Simulation summary

r²SCAN gives CaZn (Pnma, No. 62) a Ca-site V<sub>zz</sub> of 1.68 ×10²¹ V/m², an electric field gradient asymmetry η at the calcium nucleus of 0.86, a magnitude of the Ca quadrupole coupling constant of 1.65 MHz, a max. NQR freq. (Ca) of 0.327 MHz, a Zn-site V<sub>zz</sub> of -3.76 ×10²¹ V/m² and an electric field gradient asymmetry η at the zinc nucleus of 0.53. r²SCAN predicts that Hf<sub>2</sub>Nb<sub>2</sub>Rh (I4/mmm, No. 139) has a Hf-site V<sub>zz</sub> of -1.88 ×10²¹ V/m², an electric field gradient asymmetry η at the hafnium nucleus of 0.00, a magnitude of the Hf quadrupole coupling constant of 153 MHz, a max. NQR freq. (Hf) of 32.9 MHz, a Nb-site V<sub>zz</sub> of 6.52 ×10²¹ V/m² and an electric field gradient asymmetry η at the niobium nucleus of 0.00.